First-principles data

## GaZn2Se3Br [P1, no. 1]
r²SCAN+rVV10 results
formation energy: -0.81 eV per atom

## LAU-type SiGeO4 with 1 S bridges
PBE perturbation theory results
refractive index: 1.499

## InLiGeO4 [P4122, no. 91]
HSE results
theoretical band gap: 4.08 eV

## Y3O4Br [Cmcm, no. 63]
DD-r²SCANH with spin-orbit coupling results
excess of the least direct gap over the band gap by DD-r2SCANH: 0.00 eV

## TiNi3S5 [P-3m1, no. 164]
GGA-PBE results
net magnetic moment: 0.00 μB per atom

## Ca3Pd13 [Im-3m]
r²SCAN results
theoretical band gap: 0.00 eV

## Ba2SbBr [R-3m, no. 166]
HSE results
theoretical band gap: 1.46 eV

## platinum digermanide (PtGe2) [Pnnm, no. 58], (101) surface plane
GGA-PBE results
work function: 4.46 eV